Computed values

formula & space group & case & method & remark & result \\
\hline
CdI$_{2}$-type ZnCl$_{2}$ on HfS$_{2}$ in antiparallel AbC AcB stacking & - & sites lettered from the bottom, anions in capitals, strained to a common lattice & HSE06-D3(BJ) on r2SCAN+rVV10 geometries & not checked against measurements & potential step (top vacuum minus bottom vacuum) 56.2 mV \\
alpha-quartz silica & No. 154 & Sn$_{\mathrm{Si}}$-Al$_{\mathrm{Si}}$ complex, net spin 1 μB at charge 0 and 0 μB at charge -1 & DD-r2SCAN & the pair isn't bound at some charges; such barriers missed their lab check, and real ones can be far lower & E$_{b}$ (Marcus), hole capture, q = -1 0.52 eV \\
bare CoSi2(111), ending in a Si-Co-Si trilayer & - & ordered monolayer of the phosphonic acid C18H39O3P (R-PO(OH)2 → RPO3H* + ½ H2, R = octadecyl), 3.28 molecules per nm², 2 per cell & rev-vdW-DF2 & this kind of calculation missed its lab check; such tilts were far too large & mean chain tilt from the substrate normal 54.5 ° \\
Cl_O in amorphous In-Ga-Zn-O (In:Ga:Zn = 10:1:1) & - & at an O site originally bonded to Ga at 1.86 Å, Ga at 1.87 Å, Zn at 1.97 Å, Fermi level at the conduction band minimum, against ½Cl2 and ½O2 & DD-PBE0 & a learned potential made the glass; not checked against measurements; one site in one model & energy required to form the defect in charge state +1 0.95 eV \\
ZnTe & F-43m & Sn on Zn's site, net spin 1 μB at charge +1 and 0 μB at charge 0 & HSE06 + one-dimensional multiphonon theory & other routes probably dominate; such values missed their lab check badly, and real capture can be far faster & σ$_{n}$ (direct multiphonon, 300 K, q = +1) 4.3e-24 cm²; σ$_{n}$ (direct multiphonon, 450 K, q = +1) 2.8e-21 cm²; electron trapping coefficient at 300 K via direct multiphonon emission, trap charge state +1 prior to capture 1.5e-16 cm³/s \\
gallium arsenide & - & v$_{\mathrm{Ga}}$-Be$_{\mathrm{Ga}}$ complex, charge -1, Cs symmetry, atom: the defect's Be, with 4 As as neighbours & r2SCAN & the ground state's spin is unsure; a nearby empty level may soften the modes too much & largest eigenvalue of the on-site force-constant matrix (all other atoms held fixed) 6.93 eV/Å²; second-largest eigenvalue of the single-atom Hessian (all other atoms frozen) 6.75 eV/Å²; on-site force constant along the softest direction (all other atoms fixed) 5.73 eV/Å² \\
amorphous In-Ga oxide (In:Ga = 1:2) & - & O atom (bonded to 1 In and 3 Ga; to 3 Ga without the defect; 3.34 Å from the defect) at interstitial H (charge -1; as a hydroxyl; nearest metals Ga at 2.4 Å, Ga at 2.6 Å, In at 2.6 Å, Ga at 2.7 Å and In at 3.0 Å) & r2SCAN & such values missed their lab check; a learned potential made the glass; metals trap two of the electrons, and in HSE06 such forms are almost never as stable as charge +1 & NQCC C_Q for ¹⁷O 4.56 MHz; η$_{Q}$ 0.53 \\
V_O near the interface of nitrided SiO$_{2}$ on Si(001) & - & 0.1 Å into the amorphous SiO2 from interface 1, at a site bonded to 2 Si & r2SCAN & one site in one model; shallow levels aren't counted & thermodynamically stable charge state across the entire band gap of Si 0.00 e \\
trinickel silicide & No. 221 & Ta$_{\mathrm{i}}$ & r2SCAN & not checked against measurements; a lower, disordered structure isn't counted; it pushes an atom of Ni off its site & solution energy of Ta relative to bulk Ta 4.11 eV \\
bixbyite indium oxide & - & H$_{\mathrm{i}}$-Zn$_{\mathrm{In}}$ complex, in its lowest form at each charge & HSEsol & not checked against measurements & algebraically smallest eigenvalue of P$_{ij}$, the elastic dipole tensor, in the 0 charge state (positive if the crystal expands) -4.6 eV; second-largest principal component of the elastic dipole tensor for charge state 0 (positive if the defect expands the lattice) -2.4 eV; P$_{1}$ in the 0 charge state (elastic dipole principal values ordered P$_{1}$ ≥ P$_{2}$ ≥ P$_{3}$, positive for dilatation of the crystal) 1.1 eV \\
amorphous InGaZnO$_{4}$ with 6.9 OH/nm² & - & band of the bend of OH bonded to Ga (the lower in wavenumber of 2 such; one mode per cell) at the reacting site before the step O-H* + TiCl4 → O-TiCl3* + HCl, 1.2 nm² cell & rev-vdW-DF2 & not checked against measurements; one small patch, and a learned potential made the glass & infrared intensity I$_{⊥}$ (per cell, field perpendicular to the surface plane) 6.9 km/mol \\
boron nitride & No. 216 & v$_{\mathrm{N}}$-Be$_{\mathrm{B}}$ complex, charge 0, atom: N with 3 B at 1.52 to 1.54 Å and 1 Be at 1.63 Å, 1.6 Å from the defect & HSE06 ΔSCF on r2SCAN geometries & such values missed their lab check & N 1s core-level shift relative to the perfect crystal -0.98 eV \\